First-principles data

Task: estimate the r2SCAN result for CsRbSn4Br10 in I422.
Answer: enthalpy of formation -1.3 eV atom⁻¹

Task: estimate the LDA result for cubic CaTcF₆ in Fm3̄m, cubic.
Answer: enthalpy of formation -2.9 eV atom⁻¹

Q: What does PBEsol give for Co8Fe5RuNi2 in Fmm2?
A: The enthalpy of formation is 0.1 eV atom⁻¹.

Q: What does PET-OMat-S (machine-learned potential) give for tetragonal Zr₃S in I4̄, tetragonal?
A: The enthalpy of formation is -0.8 eV atom⁻¹.

Q: What does LDA give for AgIn3Sb2Te2 in P-4m2?
A: The enthalpy of formation is -0.2 eV atom⁻¹.

Task: estimate the r2SCAN result for SrSnCdSb2 in Cmc21.
Answer: enthalpy of formation -0.5 eV atom⁻¹

Task: estimate the r2SCAN result for orthorhombic HfZn₂Ga₂ in Cmcm, orthorhombic.
Answer: enthalpy of formation -0.3 eV atom⁻¹

Q: What does PBEsol give for tetragonal FeRh₅Pt₄ in P4/mmm, tetragonal (remark: not the ground state)?
A: The enthalpy of formation is 0.0 eV atom⁻¹.